A neutral Na interstitial in NaYS2 [R-3m] (28-atom cell) was studied in r2SCAN meta-GGA, where its maximum atomic displacement in the host lattice equals 0.409 Å.

Mo1 S3 Se1 W1 [#8] was studied in HSE06 hybrid DFT, where its calculated smallest direct gap equals 2.114 eV.

The (1 1 0) facet of Au1 Ni2 Sn1 [#225] (film 6.5 angstroms in thickness) was studied in DFT (PBE), where its average DOS within approximately ±0.2 eV of the Fermi level equals 0.635 states/eV per atom.

The (11-20) facet of Co1 Cu1 [#187] (film 3.7 angstroms in thickness) was studied in PW91, where its specific surface energy equals 2.3 J m-2.

In on the Ge site (next to 1 Ge and 3 Sn) in ordered Sn0.25Ge0.75 [#160] (1 of 21 replaced) was studied in DFT (PBEsol), where its average DOS within approximately ±0.4 eV of the Fermi level equals 0.158 states/eV per atom.

The (010) surface of brookite TiO2 [Pbca] (13.9 Å film) was studied in HSE06 hybrid DFT, where its calculated smallest direct gap equals 3.786 eV. In experiments on bulk TiO2 (brookite, Pbca), the band gap is 3.2 eV (direct).

Ge on the As site (site 2 of 5) in Al6 As5 Sb1 [#156] (Ge doping level: 5%) was studied in r2SCAN0, where its calculated E_gap (HOMO-LUMO) equals 0.000 eV.

Within DFT-LDA, HfGeSi4N8 [Pm] is found to have a formation energy per atom of -1.2 eV/atom.

The (11-20) facet of ordered MgS0.5Se0.5 [#156] (film 10.4 angstroms in thickness) was studied in HSE06@PBE, where its IP equals 6.9 eV.

Within BLYP, Mg on the Ga site (next to 3 P and 1 Sb) in ordered GaP0.5Sb0.5 [#156] (1 of 18 replaced) (remark: doubtful: it includes the strain energy of another functional's geometry) is found to have a substitutional energy of -1.0 eV.

Within rev-vdW-DF2, a 2D sheet of ordered GeSe0.5Te0.5 [#11] (1 layer thick) is found to have an IP of 4.5 eV.

A neutral vacancy on the In sublattice in CuAu-ordered In0.5Ga0.5P [#115] (cell size N_atoms = 32) was studied in DFT (PBEsol), where its average nearest-neighbor outward relaxation at the defect site equals -0.286 Å and its maximum atomic displacement in the host lattice equals 0.360 Å.